Calculated properties

We ran DFT-PBE on a (100) slab of orthorhombic titanium orthosilicate (TiSiO4) in Cmmm, no. 65 (6.3 Å film) and found that its E_surf is 0.4 J/m^2.

We ran WC on delta-NbNi3(100) surface (8.4 Å film) (remark: doubtful: it includes the strain energy of another functional's geometry) and found that its E_surf is 2.5 J/m^2.

When orthorhombic TaNb2N3(010) surface in Amm2, no. 38 (7.3 Å film) is calculated with DFT-PBEsol, the E_surf is 3.3 J/m^2.

We ran DFT-PBEsol on a (001) slab of cassiterite (tin(IV) oxide) (4.8 Å film) and found that its E_surf is 2.2 J/m^2.

When rhombohedral Cd5SeTe4(010) surface in R3m, no. 160 (4.5 Å film) is calculated with DFT-PBE (remark: doubtful: it includes the strain energy of another functional's geometry), the E_surf is 0.2 J/m^2.

When a (0001) slab of low quartz (silicon(IV) oxide) (9.1 Å film) is calculated with DFT-r2SCAN (remark: doubtful: it includes the strain energy of another functional's geometry), the E_surf is 2.6 J/m^2. In experiments on SiO2 (quartz, P3121), the mean surface energy is 0.78 J/m² (powder).

When the (111) surface of LiGa3 in Pm-3m (9.3 Å film) is calculated with DFT-PBE, the E_surf is 0.5 J/m^2.

When tetragonal InAl4(110) surface in I4/mmm, no. 139 (6.3 Å film) is calculated with PET-OMat-S (machine-learned potential), the E_surf is 0.6 J/m^2.